Computed values

Q: What does DFT (PBEsol) give for Sn2GeSi4C3 (Cm) (remark: doubtful: the cell and its end members may not have kept one structure)?
A: The energy of mixing ΔE_mix (reference states: Sn3Si4C3 and Ge3Si4C3, both in space group Cm) is -13.79 meV/atom.